DFT results

diamond cubic Si, Te-Al pair (Te_Si–Al_Si), charge 0, spin 1/2, about C3v symmetry, nucleus: Si with 3 Si at 2.34 Å and 1 Te at 2.62 Å, with the most spin, mean of 3 alike / HSE06 (remark: the cell is far too small for this state; the isotropic part lacks core polarization) / smallest-magnitude principal value of the ²⁹Si hyperfine tensor -2.97 MHz / intermediate-magnitude principal value of the ²⁹Si hyperfine tensor -3.14 MHz / ²⁹Si A-tensor eigenvalue of greatest magnitude -29.2 MHz